TM run on YAu2Al2 (space group I4/mmm), (100) surface, 6.1 Å film (remark: doubtful: it includes the strain energy of another functional's geometry) finished: surface energy = 1.60 J/m2
HSE06 run on trigonal Al2In3N8Sc3 (space group P3m1), Co replacing Al (site 2 of 2), on 1 of 4 sublattice sites (remark: doubtful: it includes the strain energy of another functional's geometry) finished: substitutional energy = 3.80 eV